Computed values

crystal  symmetry  theory  result
cadmium orthoborate  P-1, no. 2  DFT-r2SCAN  bulk over shear modulus 3.51; longitudinal sound speed 5.21 km/s; transverse sound speed 2.37 km/s; mean sound speed 2.67 km/s; Debye temperature 345 K; minimum lattice thermal conductivity 1.0 W/(m K)
Y3Mg2  R-3c, no. 167  DFT-r2SCAN  field gradient Vzz (Y) -2.09 ×10²¹ V/m²; field gradient's asymmetry (Y) 0.54; field gradient Vzz (Mg) 0.95 ×10²¹ V/m²; field gradient's asymmetry (Mg) 0.00; quadrupole coupling size (Mg) 4.55 MHz; highest NQR line (Mg) 1.37 MHz